Calculated properties

Task: estimate the transition-state theory on RPBE//r²SCAN+rVV10 result for the reaction H(g) + Cl* → HCl(g) (abstraction by a radical) at a surface Si atom on chlorine-passivated silicon (001) 2×1 surface at +1.5% strain parallel to the surface (2.44 nm² supercell) (remark: r2SCAN+rVV10 missed its lab check on barriers).
Answer: log10 of the number of barrier crossings per second per free site from the gas at 1 Torr, 400 °C 4.0, log10 of the number of barrier crossings per second per free site from the gas at 1 Torr, 600 °C 4.5, log10 of the number of barrier crossings per second per free site from the gas at 1 Torr, 800 °C 4.8 and log10 of the number of barrier crossings per second per free site from the gas at 1 Torr, 1000 °C 5.1